HSE06 hybrid DFT predicts that ScSeCl in F-43m has a calculated band gap of 2.39 eV.
HSE12s predicts that orthorhombic TiMo2Ru in Immm, #71 has a volume of 14.8 Å³/atom.
DFT (PBEsol) predicts that Sc3AlO6 in P-3m1 has a lowest optical phonon at the zone centre (negative if imaginary) of 89.55 cm⁻¹, a mean electronic relative permittivity of 4.436, a long-wavelength refractive index (mean over directions) of 2.106 and a birefringence (extraordinary less ordinary index) of -0.044.
r2SCAN meta-GGA gives hexagonal CoAl3 in P63/mmc, #194 a volume of 13.8 Å³/atom.